formula & symmetry & theory & theoretical E$_g$ [eV] \\
\hline
Zn2TiGeO6 & R3 & DFT-HSE06 & 4.39 \\
SnCu$_8$Si & P4/m & DFT (LDA) & 0.00 \\